| Crystal | Symmetry | Case | Functional | Result |
|---|---|---|---|---|
| Sc₄As₂SeS | P2/m | neutral As vacancy (V(As)) (site 1 of 2), 32-atom cell | DFT (LDA) | DOS within ~0.4 eV of EF 0.467 states/eV per atom |
| Pb₄STe₂Se | C2/m | - | HSE12 | theoretical Eg 1.15 eV |
| δ′-Ti₂N | I4₁/amd | Nb on the Ti site (Nb(Ti)), 5% Nb | MS1 | DOS within ~0.4 eV of EF 0.460 states/eV per atom |
| TiMoMn₄ | F4̄3m | Sc on the Ti site (Sc(Ti)), 1 in 4 | OFR2 | DOS within ~0.4 eV of EF 1.409 states/eV per atom |
| ZnWO₄ | P2/c | As on the Zn site (As(Zn)), 1 in 4 | DFT-PBEsol | substitutional energy 2.65 eV |
| CsMgBr₃ | P6₃/mmc | neutral Mg vacancy (V(Mg)), 30-atom cell | DFT-r2SCAN | net spin magnetization integrated over the cell 1.985 Bohr magnetons; maximum spin magnetic moment on a single atom 0.204 Bohr magnetons |
| (110) TiTa₂NbC₄ surface | P4/mmm | 4.4 Å film | DFT-r2SCAN | electron work function 3.34 eV |
| Heusler HfAu₂In | - | - | rev-vdW-DF2 | DOS within ~0.4 eV of EF 0.320 states/eV per atom |